{"compound": "As2Te2Se", "space_group": "R-3m", "method": "G₀W₀@r2SCAN", "computed G0W0 band gap [eV]": 0.67, "observed": "As2Te2Se (amorphous): optical gap = 0.83 eV (298 K, glass; edge at 15% transmission, 0.178 cm thick (absorption about 8 cm-1), optical transmission)"}
{"compound": "In2TeSe2", "space_group": "I41md", "method": "r2SCAN+rVV10", "volume [A^3/atom]": 33.9}